parakeldyshite (Na2O7Si2Zr) [P-1, triclinic] by r²SCAN shifted to the HSE06 gap → refractive index at long wavelengths 1.67, electronic permittivity 2.80, refractive index at 589 nm 1.69, birefringence at long wavelengths 0.038, birefringence at 589 nm 0.041, Abbe number 52; vs observed: refractive index = 1.692 (parakeldyshite, single crystal, at 589 nm)